low-density a-InGaZnO4 model with ρ = 5.53 g·cm⁻³, In atom (bonded to 6 O at 2.07 to 2.65 Å), defect-free, melt-quenched sample 6
functional: LAK on r2SCAN geometries
remark: such values missed their lab check, which had only other elements; a learned potential made the glass
indium-115 quadrupolar coupling C_Q: 327 MHz

α-cristobalite SiO2(101) surface with 4.9 single silanol groups per nm², band of the rock of CH3 bonded to Si (the higher in wavenumber of 2 such; 2 modes per cell) at the reacting site after the step O-H* + SiMe2(NMe2)2 → O-SiMe2(NMe2)* + HNMe2, A_cell = 1.6 nm²
functional: DFT-PBEsol
remark: not checked against measurements; the product may have lower forms
IR intensity per cell with the field normal to the surface: 23 km/mol